GaMe3 adsorbed on bare hexagonal La2O3(0001), coverage 0.83 per nm², intact | r²SCAN+rVV10 | shortest bond from adsorbate C to surface La: 3.08 Å | shortest bond from adsorbate Ga to surface O: 1.97 Å | largest change in Ga–C bond distance upon adsorption: 0.044 Å